First-principles data

DFT-r2SCAN gives ZrVCu (Amm2) a calculated band gap of 0.00 eV.

DFT-HSE06 predicts that PdCrO4 (#63) has a calculated band gap of 1.87 eV.